[LDA] Al₅As₂InN₄ (space group Cm, No. 8): density of states within about 0.4 eV of the Fermi energy = 0.042 states/eV per atom
[r²SCAN] Sn2GePb5 (space group P3m1), +1.5% uniaxial strain along [0001], other dimensions held: density of states within about 0.4 eV of the Fermi energy = 0.258 states/eV per atom
[optB86b-vdW] CrN₆NbZr₄ (space group P-3m1, No. 164), lattice fixed to that of CrTi₄NbN₆: density of states within about 0.4 eV of the Fermi energy = 0.306 states/eV per atom, near-EF spin polarization = -0.46 %, maximum local spin moment = 1.757 μB
[PBE+D3(BJ)] AsClV (space group Amm2, No. 38): density of states within about 0.4 eV of the Fermi energy = 0.715 states/eV per atom, maximum local spin moment = 1.420 μB
[PBE+D3(BJ)] Re₄S₄Se₃Te (space group P3m1, No. 156): density of states within about 0.4 eV of the Fermi energy = 0.775 states/eV per atom, near-EF spin polarization = 7.98 %, maximum local spin moment = 0.364 μB
[GGA-PBE] Nb₂P₃Ta (space group Cm, No. 8), 50% unlike-species pairs, Cm ordering: density of states within about 0.4 eV of the Fermi energy = 0.235 states/eV per atom
[GFN1-xTB (tight binding)] Mo₃S₈Ta (space group Imm2, No. 44), under biaxial strain of -2.25% in the (010) plane, other dimensions fixed (remark: doubtful: it relaxed to a cell whose proportions differ from the given one's by over 8%): density of states within about 0.4 eV of the Fermi energy = 0.329 states/eV per atom, E_strain = 11.01 meV per atom, mean in-plane stress σ∥ (positive = tensile) = -4.833 GPa
[rev-vdW-DF2] Au7In3Sn2Bi3 (space group P3m1): density of states within about 0.4 eV of the Fermi energy = 0.429 states/eV per atom
[r²SCAN] CoNi₃Si₂ (space group Pmc2₁, No. 26), shear strain of +3% between the [100] and [010] directions: density of states within about 0.4 eV of the Fermi energy = 0.494 states/eV per atom, E_strain = 2.848 meV per atom, τ = 2.805 GPa
[GGA-PBE] elemental iron (Fe) (space group I4/mmm, No. 139): density of states within about 0.4 eV of the Fermi energy = 1.282 states/eV per atom, maximum local spin moment = 1.557 μB [observed: Fe (γ (fcc), Fm-3m): ordered moment 0.7 μB (for Fe, approximate, metastable γ-Fe at low temperature)]
[PW91] Fe₃RuW₂ (space group Ama2, No. 40): density of states within about 0.4 eV of the Fermi energy = 1.150 states/eV per atom, near-EF spin polarization = 6.16 %, maximum local spin moment = 1.184 μB
[PBE+D3(BJ)] S₄TaW (space group Pm, No. 6), lattice fixed to that of WReS₄: density of states within about 0.4 eV of the Fermi energy = 0.421 states/eV per atom
[r²SCAN] Pt2NCl (space group P42), +1.5% biaxial strain in the (001) plane: density of states within about 0.4 eV of the Fermi energy = 0.572 states/eV per atom
[r²SCAN] N₈Nb₄Ta₃Zr (space group P3m1, No. 156), (0001) in-plane biaxial strain of -1%: density of states within about 0.4 eV of the Fermi energy = 0.211 states/eV per atom, E_strain = 5.046 meV per atom, mean in-plane stress σ∥ (positive = tensile) = -7.866 GPa
[GGA-PBEsol] EuSe₄V (space group I4₁/amd, No. 141) (remark: doubtful): density of states within about 0.4 eV of the Fermi energy = 0.837 states/eV per atom, near-EF spin polarization = 81.52 %
[GGA-PBEsol] HfNb₂O₉Pb₃ (space group Cmmm, No. 65), (001) in-plane biaxial strain of -1.2%: density of states within about 0.4 eV of the Fermi energy = 0.306 states/eV per atom, mean in-plane stress σ∥ (positive = tensile) = -5.063 GPa
[rVV10] AsSe₃Te₃Y₅ (space group P3m1, No. 156), lattice fixed to that of Bi₅AsSe₃Te₃: density of states within about 0.4 eV of the Fermi energy = 0.588 states/eV per atom
[r²SCAN] O₈Ru₃Ti (space group Immm, No. 71), (001) in-plane biaxial strain of +0.8%: density of states within about 0.4 eV of the Fermi energy = 0.642 states/eV per atom, E_strain = 2.309 meV per atom, mean in-plane stress σ∥ (positive = tensile) = 4.717 GPa
[LAK] MoReSe₈W₂ (space group P3m1, No. 156): density of states within about 0.4 eV of the Fermi energy = 0.151 states/eV per atom, near-EF spin polarization = 77.62 %, maximum local spin moment = 1.057 μB
[GGA-PBEsol] spinel MgO₄V₂ (space group Fd-3m, No. 227) (remark: not the ground state; doubtful): density of states within about 0.4 eV of the Fermi energy = 0.638 states/eV per atom, near-EF spin polarization = 87.67 %
[GGA-PBE] Ti3V2Ge3 (space group P63/mcm), -0.8% uniaxial strain along [0001]: density of states within about 0.4 eV of the Fermi energy = 0.756 states/eV per atom, E_strain = 1.003 meV per atom, applied uniaxial stress (σ > 0 for tension) = -2.525 GPa
[GGA-PBEsol] HfZrH4 (space group R-3m): density of states within about 0.4 eV of the Fermi energy = 0.292 states/eV per atom
[GGA-PBE] AlSb (space group Cmcm): density of states within about 0.4 eV of the Fermi energy = 0.324 states/eV per atom
[vdW-DF-C09] Sn4Pb4C5Ge3 (space group P3m1): density of states within about 0.4 eV of the Fermi energy = 0.299 states/eV per atom